Computed values

* t-Hf$_{0.5}$Zr$_{0.5}$O$_{2}$ (101) slab in vacuum (P42/nmc, 5 cation layers), indices based on a 3.6 × 3.6 × 5.2 Å unit cell, alternating Hf/Zr layers, 4 NH substituted for O per 45 Å² on each side: one-shot HSE06 on r2SCAN+rVV10 orbitals and geometries (remark: not checked against measurements; sensitive to the arrangement of H; the k-mesh can miss a band edge) electron affinity from the bulk band edge for the surface with the higher vacuum level 0.61 eV